DFT results

rev-vdW-DF2 run on CH3CH(CH3)NH* on Al-terminated NiAl(100) finished: shortest N-Al distance (adsorbate N, surface Al) = 2.01 Å, intra-adsorbate C–C bond length = 1.53 Å, adsorbate C–N bond length = 1.49 Å
rev-vdW-DF2 run on CH3NCH2CH(CH3)O adsorbed on Al/Cu-terminated θ-CuAl2(101) finished: shortest N-Al distance (adsorbate N, surface Al) = 1.90 Å, shortest N-Cu distance (adsorbate N, surface Cu) = 2.15 Å, shortest O-Al distance (adsorbate O, surface Al) = 1.90 Å, longest C–N bond in the adsorbed species = 1.48 Å, longest carbon-carbon bond length in the adsorbate = 1.55 Å, adsorbate C–O bond length = 1.46 Å
rev-vdW-DF2 run on CH3CH(CH3)NH2* on Al-terminated Ni2Al3(10-11) finished: shortest N-Al distance (adsorbate N, surface Al) = 2.07 Å, intra-adsorbate C–C bond length = 1.52 Å, adsorbate C–N bond length = 1.50 Å